We ran r2SCAN on an O atom (bonded to 1 Ga and 2 Zn; 2.89 Å from the defect) at an O vacancy (charge 0; the missing O was bonded to 1 In and 3 Zn; nearest metals Zn at 1.6 Å, Zn at 1.8 Å, In at 1.9 Å, Zn at 2.5 Å and Ga at 3.3 Å) in InGaZnO$_4$ with an amorphous structure (remark: such values missed their lab check; a learned potential made the glass) and found that its quadrupole coupling C_Q of ¹⁷O is 5.49 MHz and its field-gradient asymmetry η is 0.47.